{"formula": "LiNbO3-type lithium osmate", "xc": "GGA-PBEsol", "atomic volume [Å³ per atom]": 9.7}
{"formula": "Al₃Pt₂", "sg": "P-3m1, no. 164", "case": "20 GPa", "xc": "GGA-PBE", "atomic volume [Å³ per atom]": 14.7}